Formula & Symmetry & System & Functional & Remark & Result \\
\hline
amorphous Si3N4 with surface densities of 4.3 NH2 and 4.3 NH per nm² & - & reaction Ru(tmm)(CO)3 → Ru(tmm)(CO)2* + CO (Ru(tmm)(CO)3 = tricarbonyl(trimethylenemethane)ruthenium) at a full inhibitor layer of acetic acid (bound by AcOH + NH2* → C2H3O2* + NH3; 4.3 per nm²), 1.16 nm² cell, gas at 10 Pa & transition-state theory on rev-vdW-DF2//r2SCAN+rVV10 & not checked against measurements; a spectator ligand has slipped on or left its metal; from a constrained structure, not a true saddle; its edge-sharing tetrahedra may be unusually reactive; one patch of a glass that a learned potential made; the constraint may raise the top; the slab has a lower form; the true top may be higher; with estimated vibrations & log₁₀ of the net reaction rate per surface site (s⁻¹) at 150 °C, side reactions ignored -24.1; log₁₀ of the net reaction rate per surface site (s⁻¹) at 250 °C, side reactions ignored -19.5; log₁₀ of the net reaction rate per surface site (s⁻¹) at 350 °C, side reactions ignored -16.4 \\
an adlayer of HfCp on Hf/N-terminated HfN(100) & - & 1.03 nm² cell & rev-vdW-DF2 & - & work function of the adsorbate-covered surface at 1.0 per nm² 3.46 eV; adsorbate Bader charge, averaged over the adlayer, at 1.0 adsorbates/nm² 0.23 e; work function of the adsorbate-covered surface at 3.9 per nm² 3.34 eV; adsorbate Bader charge, averaged over the adlayer, at 3.9 adsorbates/nm² 0.14 e \\
amorphous SiO2 with 4.1×10¹⁴ OH/cm² & - & reaction O-H* + MoCl5 → O-MoCl4* + HCl at a full inhibitor layer of 2,2,6,6-tetramethyl-3,5-heptanedione (enol) (bound by Hthd + OH* → C11H19O2* + H2O; 1.4 per nm²), 1.45 nm² cell & r2SCAN+rVV10 & one patch of a glass that a learned potential made; the reference layer relaxed to a lower form; the slab has a lower form & dTS(H–Cl), reacting atoms 1.54 angstrom; dTS(Mo–O), reacting atoms 1.86 angstrom; reacting O-H distance at the transition state, shortest of 3 0.99 angstrom; longest of the 3 reacting O–H distances at the transition state 2.73 angstrom; dTS(Mo–Cl), reacting atoms 2.68 angstrom \\
HfZrO4 & P21 & interstitial Cu, an ordered alloy, with the pure elements as reservoirs & hybrid DFT (HSE06) & a lower state may be missing; not checked against measurements & defect formation enthalpy with the Fermi energy at midgap 3.20 eV; stable charge state q at midgap EF 1 e; charge-state +3 formation energy (EF at the VB maximum) -2.21 eV; charge-state +2 formation energy (EF at the VB maximum) -1.82 eV; charge-state +1 formation energy (EF at the VB maximum) 0.33 eV; charge-state -1 formation energy (EF at the VB maximum) 9.58 eV \\